First-principles data

α-cristobalite SiO₂(101) slab terminated by 4.9 single Si–OH groups per nm² of surface, etch step (*O)3SiF + HF(g) → (*O)2SiF2 + *OH (HF breaking the Si-O back bond; biaxially strained by -4%), 1.50 nm² surface cell by r²SCAN+rVV10 → length of the newly formed Si–F bond in the product 1.59 Å, length of the newly formed O–H bond in the product 0.97 Å